First-principles data

r2SCAN+SOC gives ordered Zr0.5Hf0.5Ru (space group P4/mmm) (keeping the ZrTaRu2 lattice) an electronic density of states near the Fermi level (within about 0.2 eV) of 0.280 states/eV per atom and a mean magnitude of the group velocity on the Fermi surface of 5.162 10⁵ m/s. OFR2 gives WTaNbRu3 (space group P4mm) an electronic density of states near the Fermi level (within about 0.2 eV) of 0.838 states/eV per atom.